Calculated properties

Compound	Space group	System	Functional	Remark	Result
the gas-phase dissociation NiCl2(tmeda) → NiCl2 + tmeda	-	tmeda: tetramethylethylenediamine	PBE0-D3(BJ)//ωB97X-D3(BJ)	not checked against measurements	bond strength (BDE, 0 K) 2.33 eV
α-cristobalite SiO2(101) with 4.9 single silanols per nm²	-	band of the O-H stretch of weakly hydrogen-bonded OH bonded to Si (the lower in wavenumber of 2 such; one mode per cell) at the reacting site after the step O-Ru(C5H5)* + HCOOH → O-Ru(O2CH)* + CpH (earlier: RuCp2 binds at O-H and loses Cp as CpH), 1.6 nm² cell	rev-vdW-DF2	the product may have lower forms	avg. bond length (stretching bonds) 0.981 Å
loss of CH₃ from adsorbed Ta(CH₃)₃Cl₂, giving Ta(CH₃)₂Cl₂* and CH₃*, on Al-terminated Al₃Ta(110) already carrying 5.0 C₂H₅ per nm²	-	1.4 nm² cell	RPBE//rev-vdW-DF2	the barrier may be too high, as the path starts above the reactants' lowest state; a lower path may have been missed; DFT didn't follow the whole path	transition-state energy referenced to the vapor-phase reactant 2.53 eV
one O atom on free-standing monolayer 1H-MoS2 with one S vacancy in the upper face	-	where it lands from above	r2SCAN+rVV10	-	calculated Γ-point band gap (80-atom sheet supercell) 1.68 eV
CCCC(CF2)O adsorbed on Al/Cu-terminated θ-CuAl2(101)	-	-	rev-vdW-DF2	the surface itself rearranges	q_Bader(ads) -2.51 e; adsorbate-induced work function change, one adsorbate per 1.41 nm² 0.28 eV; ω_max of the adsorbate (harmonic) 1721 cm^-1
single interstitial Hf atom in a-MoN	-	relaxed from the largest voids, mean over sites	r²SCAN	not checked against measurements; a learned potential made the glass	solution energy referenced to bulk Hf -2.21 eV
CH₃CH₂CH₂CH₃ on the Al-terminated (101̄1) surface of Ni₂Al₃	-	-	rev-vdW-DF2	this method missed its lab check	energy of adsorption (negative = exothermic) -0.39 eV; reaction energy of formation from gaseous CH₄ and gaseous H₂ 1.56 eV
bare (111)-oriented nickel surface	-	ordered monolayer of the thiol C8H18S (R-SH → RS* + ½ H2, R = octyl), 5.5 molecules per nm², 2 per cell	optB88-vdW on rev-vdW-DF2 geometries	not checked against measurements	monolayer formation energy per molecule from the uncoated substrate and the vapor (negative values favorable) -2.50 eV
the gas-phase protolysis RhCp(CO)2 + CH3CH2OH → Rh(CH3CH2O)(CO)2 + CpH	-	-	ωB97M-V//ωB97X-D3(BJ)	-	Eckart tunnelling factor κ at 100 °C for the highest TS 1; Eckart tunnelling factor κ at 200 °C for the highest TS 1; Eckart tunnelling factor κ at 300 °C for the highest TS 1; Eckart tunnelling factor κ at 400 °C for the highest TS 1
rutile TiO₂ supercell (8 formula units) containing 2 interstitial Li plus 2 La substituting for Ti	-	lowest arrangement found, stress-free, space group P1	GGA-PBEsol	not checked against measurements; the rutile cell is partly reconstructed	lowest non-acoustic phonon frequency at the gamma point (26-atom cell, LO-TO splitting omitted) 90 cm^-1; highest optic-mode wavenumber at the Brillouin-zone centre (cell of 26 atoms, LO–TO splitting omitted) 840 cm^-1
RhCl3 adsorbed on Si-terminated MnP-type RhSi(011) (axes b < a < c) precovered with 7.6 CH3 per nm²	-	1.58 nm² cell	optB88-vdW//rev-vdW-DF2	the same calculation in rev-vdW-DF2 missed its lab check on clean surfaces; the layer rearranges into a higher form than its reference, and a lower one may exist; an adsorbed state may be short-lived; it may split as it lands; the search may have missed a lower arrangement of the layer	change in adsorbate binding energy from the clean surface (positive = weakened, negative = strengthened) 2.47 eV
low-density a-InGaZnO₄ (ρ = 5.24 g/cm³)	-	O atom (neighbours Ga at 1.83 Å (which has 3 O), Ga at 1.86 Å (5 O), Zn at 1.99 Å (5 O); 2.77 Å from the defect) at an O vacancy with one H 2.5 Å away (charge 0; as H on metal; the missing O was bonded to 1 Ga and 2 Zn; the metals nearest to the vacant site are Ga at 1.7 Å, Zn at 1.8 Å, Zn at 2.2 Å, Ga at 3.5 Å and Zn at 3.6 Å)	r²SCAN	not checked against measurements; a learned potential made the glass; this form is never the stable one in HSE06	oxygen-17 isotropic hyperfine coupling (HFC) -39.2 MHz; smallest-magnitude ¹⁷O A-tensor principal component -26.9 MHz; intermediate-magnitude ¹⁷O A-tensor principal component -27.2 MHz; ¹⁷O HFC tensor principal value of greatest magnitude -63.7 MHz
the reaction CH3C(CH)O* → CH3CCH* + O* on Al-terminated NiAl(100)	-	-	harmonic transition-state theory on rev-vdW-DF2	this method missed its lab check on barriers; the surface itself rearranges	log10 of the forward rate constant in s⁻¹ at 200 °C 6.5; log10 of the forward rate constant in s⁻¹ at 300 °C 7.5; log10 of the forward rate constant in s⁻¹ at 400 °C 8.1; common logarithm of the rate constant of the back reaction in s⁻¹ per site, at 300 °C and unit coverages 0.3
Si–Si bond oxidation by H₂O₂ in the presence of HCl in water (SiH₂(OH)-SiH₃ cluster model of Si)	-	3 further explicit waters, etchant at 1 mol/L, its parts already together, multistep oxidation	ωB97M-V/SMD//B3LYP-D4	this method missed its lab check; the change with temperature is unreliable	largest free energy barrier at 80 °C measured from the reactants or any preceding minimum 102.4 kJ/mol; log10 of the pseudo-first-order Eyring rate constant per bond in s⁻¹ at 80 °C and 1 mol/L preassociated etchant -2.3
Al vacancy near the pseudomorphic Al₀.₅Ga₀.₅N/GaN(0001) interface	-	1.6 Å into the Al0.5Ga0.5N from interface 1, the Ga face, (0001), of GaN against Al0.5Ga0.5N, at a site bonded to 4 N	TASK	one site in one model; a metastable level in HSE06; a broken-symmetry spin state; the same calculation in HSE06 missed its lab check	(+1/0) charge transition level above the VBM of GaN 0.01 eV
amorphous ternary oxide containing indium and zinc in a mole ratio of 1 to 2	-	24 In atoms, defect-free, quenched sample 4	LAK on r2SCAN geometries	such values missed their lab check, which had only other elements; a learned potential made the glass	avg. ¹¹⁵In QCC magnitude (C_Q, all sites) 180 MHz; mean absolute value of C_Q (e²qQ/h) for ¹¹⁵In in the 14 InO5 polyhedra 169 MHz; mean absolute value of C_Q (e²qQ/h) for ¹¹⁵In in the 10 InO6 polyhedra 195 MHz
otherwise H-covered cubic SiC(001)-2×1 (3C polytype)	-	reaction PH3(g) → PH2* + H* (dissociative adsorption) at the two atoms of one dimer (bare Si and bare Si), 1.52 nm² cell	r2SCAN+rVV10	this method missed its lab check on barriers	E_a from the adsorbed state 0.40 eV; apparent barrier referenced to separated reactants -0.79 eV; activation energy of the reverse reaction 2.48 eV
HZO	Pc, monoclinic	complex of Hf-site W and O-site F, polar orthorhombic phase, Hf and Zr in alternate (001) planes, charge 0, spin 3/2, on the O site with 2 Hf and 1 Zr at a mean 2.11 Å, about C1 symmetry, nucleus: Zr with 7 O at 2.04 to 2.29 Å, 3.42 Å from the atom with the most spin	HSE	hardly checked against measurements for such a metal; the isotropic part is numerically unsure by about 3 MHz; the isotropic part lacks core polarization	⁹¹Zr principal hyperfine coupling constant of smallest magnitude -4.38 MHz; intermediate-magnitude principal value of the ⁹¹Zr hyperfine tensor -4.93 MHz; ⁹¹Zr principal hyperfine coupling constant of largest magnitude -5.59 MHz
amorphous ternary oxide containing indium and gallium in a mole ratio of 1 to 5	-	O atom (of a hydroxyl; neighbours Ga at 1.87 Å (which has 4 O), Ga at 1.99 Å (5 O); H at 0.969 Å; 0.97 Å from the defect) at interstitial H (charge +1; as a hydroxyl; nearest metals Ga at 2.4 Å, Ga at 2.5 Å, Ga at 2.6 Å, Ga at 3.0 Å and Ga at 3.4 Å), 1 eV broadening, energy scale calibrated to ZnO's measured peak	r2SCAN with half a core hole	not checked against measurements; a learned potential made the glass	O K-edge XAS peak cross-section (1st of 3 peaks) 1.26 Mb; X-ray absorption cross-section σ at the 2nd of 3 O K-edge peaks 0.98 Mb; peak absorption cross section σ_peak at the oxygen K edge (3rd peak out of 3) 0.86 Mb
amorphous Ga-Zn oxide (Ga:Zn = 1:1)	-	Ga atom (bonded to 4 O; 3.87 Å from the defect) at interstitial H (charge -1; as H on metal; nearest metals Zn at 1.7 Å, Zn at 1.7 Å, Ga at 3.1 Å, Ga at 3.2 Å and Ga at 3.4 Å)	r²SCAN	such values missed their lab check; a learned potential made the glass; usually not the lowest form at this charge	gallium-71 quadrupolar coupling C_Q -11.5 MHz; asymmetry parameter η of the electric field gradient tensor 0.36
SiH3Cl adsorbed on Si-terminated C54-TiSi2(111) precovered with 5.9 I per nm²	-	1.36 nm² cell	rev-vdW-DF2	the layer has a lower arrangement that the search missed	internal Si-H bond length of the adsorbate 1.49 Å; internal Si-Cl bond length of the adsorbate 2.07 Å
sapphire (aluminum oxide)	-	Al-site Re, net spin 0 μB at charge +4 and 1 μB at charge +3	r²SCAN	an unsure charge correction; such values missed their lab check	E_rel (q = +4, from the q = +3 geometry) 0.94 eV; Huang–Rhys factor S for relaxation in charge state +4 from the geometry of charge state +3 12; effective mode energy in charge state +4, one-dimensional +4/+3 configuration coordinate 63 meV; E_rel (q = +3, from the q = +4 geometry) 0.98 eV; Huang–Rhys factor S for relaxation in charge state +3 from the geometry of charge state +4 13; effective mode energy in charge state +3, one-dimensional +4/+3 configuration coordinate 64 meV
diamond(100)-(2×1), with one H on each dimer atom, after adsorbing 15.8 O per nm²	-	1.01 nm² cell	r2SCAN+rVV10	this method missed its lab check on level shifts	E_HOMO of the slab's top half (vs. vacuum level) -6.04 eV; conduction band minimum of the slab's upper half relative to vacuum -1.29 eV
GaN(101̄0) with a single NH₂ on each outermost Ga and a single H on each outermost N	-	recoil ejection of NH2 from the surface, kick along the outward normal to the group NH2 as a whole, which has 1 N-Ga bond to the surface and whose N lies 0.73 Å below the highest atom, 0.99 nm² cell at 0 K	r2SCAN molecular dynamics	not checked against measurements; the threshold for a recoil of one of its atoms alone could be quite different	minimum recoil energy for ejection 4.07 eV; threshold recoil energy normalized to the frozen-atom removal energy 1.05
gaseous TaH2Cp2Cl	-	-	ωB97X-D3(BJ)	-	electric dipole moment 5.29 D
bare Rh(111)	-	band of the C-C stretch of CH3 bonded to C (one mode per cell) at the reacting site before the step Et* + H* → C2H6 (earlier: C2H6 dissociates at a bond to H), 1.0 nm² cell	rev-vdW-DF2	-	avg. bond length (stretching bonds) 1.521 Å
Al7BN8	Cm	K on B's site, an ordered alloy, in the growth that favours it most, with chemical potentials relative to the elements of 0 eV for K and -1.72 eV for B	r2SCAN with HSE06 band edges	not converged with the cell's size; the host itself is unstable; the chemical potentials are unsure; not checked against measurements	ΔE_f(q = -2) with the Fermi energy at the VBM 6.68 eV; defect formation energy at mid-gap 1.59 eV
antimony(III) telluride	R3̄m, rhombohedral	tetradymite structure, in tension along [2-1-10], other stresses relaxed	optB88-vdW	past the first instability in r2SCAN+rVV10	true stress σ at a tensile strain of 22.5% 6.08 GPa; true stress σ at a tensile strain of 25% 5.97 GPa; true stress σ at a tensile strain of 27.5% 5.08 GPa
Os2Al3	I4/mmm	free-standing 0.66 nm thick (110) film, 3 atomic layers, 300 K, current along [1-10]	PBEsol + non-self-consistent spin-orbit coupling on rescaled r2SCAN geometries	not checked against measurements	ballistic conductance per unit width for a Fermi level shift of -0.2 eV 5.22 G₀/nm; ballistic conductance per unit width for a Fermi level shift of -0.1 eV 4.98 G₀/nm; ballistic conductance per unit width for a Fermi level shift of +0.1 eV 5.16 G₀/nm; ballistic conductance per unit width for a Fermi level shift of +0.2 eV 4.22 G₀/nm
interstitial H in amorphous In-Si oxide (In:Si = 14:1)	-	mean over sites	HSE06 (relaxed in HSE06)	a learned potential made the glass; not checked against measurements; leaves out levels buried in the valence band, so may be too shallow; some of its traps are shallow in r2SCAN, and may ionise in a larger cell	occupied defect-level position referred to E_CBM (Kohn-Sham), q = -1, as a hydroxyl beside two trapped electrons -0.73 eV
In-Ga-Zn oxide (amorphous, 1:1:2 metal atomic ratio)	-	O atom (neighbours Ga at 1.85 Å (which has 4 O), Zn at 1.90 Å (4 O), Ga at 1.94 Å (3 O); 3.09 Å from the defect) at an O vacancy holding one H (charge -1; as H on metal; the missing O was bonded to 1 Ga and 2 Zn; nearest metals Zn at 1.6 Å, Ga at 1.7 Å, Zn at 2.1 Å, Zn at 3.2 Å and Ga at 3.3 Å)	HSE06 ΔSCF on r2SCAN geometries	not checked against measurements; a learned potential made the glass; it may ionize in a larger cell; metals trap two of the electrons, and in HSE06 such forms are almost never as stable as charge +1; without the cell's charged background, about 0.2 eV higher per unit of positive charge	O 1s core-level shift (CLS) from the mean O binding energy in the pristine film -0.25 eV
hcp Ru (112̄3)[11̄00] symmetrical tilt grain boundary containing Ni	-	substituting for Ru, 3.63 solute atoms per nm²	PBEsol + Landauer transport	the same calculation in r2SCAN missed its lab check on pure metals' clean boundaries; the solute changed the boundary's structure; may not be converged	solute contribution to the specific grain boundary resistance -0.026 fΩ m²; RA 0.621 fΩ m²; R̄ 51.8 %; Landauer–Büttiker conductance per unit area 0.8341 ×10¹⁵ S/m²